| formula | symmetry | method | result |
|---|---|---|---|
| BiAsTeSe₂ | R3m, rhombohedral | optB88-vdW | ρ 6.66 g/cm^3; E_hull (compound itself excluded from the hull) 5 meV per atom |
| Cu₂CoTeO₆ | I2₁2₁2₁, orthorhombic | r²SCAN+U | ρ 6.19 g/cm^3; E_hull (compound itself excluded from the hull) 22 meV per atom |
| BiSc₄Te₃ | P6̄m2, hexagonal | r²SCAN+rVV10 | ρ 6.18 g/cm^3; E_hull (compound itself excluded from the hull) 4 meV per atom; cohesive energy (E_coh) 4.61 eV per atom; DOS at the Fermi level 0.53 per eV per atom |
| Sb2SiTe4 | R-3m | vdW-DF3-opt2 | ρ 6.15 g/cm^3; E_hull (compound itself excluded from the hull) 69 meV per atom; DOS at the Fermi level 0.00 per eV per atom |